1. CoPd5HfGe4 (Amm2): DFT (r2SCAN) avg. distance from Pd to its 11 NNs 2.770 Å